Computed values

Ti3MoN2 (space group Imm2); PET-OMat-S (machine-learned potential); bulk modulus B 179 GPa
ordered Hf0.5Ti0.5Si2 (space group Amm2, #38); PET-OMAD-S (machine-learned potential); bulk modulus B 133 GPa
NiAlCu12Ti2 (space group Fmm2, #42); MACE-MPA-0 (machine-learned potential); bulk modulus B 138 GPa
Pd3IrPt2Ge3 (space group Pm); PET-OMat-S (machine-learned potential); bulk modulus B 170 GPa
MoTiSi2 (space group P-6m2, #187); PBEsol; bulk modulus B 174 GPa
Al2ScB5N8 (space group Cm, #8); PET-OMat-S (machine-learned potential); bulk modulus B 245 GPa
Al3CoRu2 (space group Cmmm, #65); PBEsol; bulk modulus B 208 GPa
SbNbSe4 (space group P2/m, #10); PBE+D3(BJ); bulk modulus B 39 GPa
NiCo3H4 (space group Pm-3m, #221); PET-OMat-S (machine-learned potential); bulk modulus B 206 GPa
Sn2GeSTe2 (space group P3m1, #156); MACE-MPA-0 (machine-learned potential); bulk modulus B 25 GPa
ordered Cs0.5Rb0.5NiCl3 (space group P-6m2, #187); PBE; bulk modulus B 15 GPa
ordered CuInS0.5Se1.5 (space group C2, #5); PET-MAD-S 1.6 (machine-learned potential); bulk modulus B 60 GPa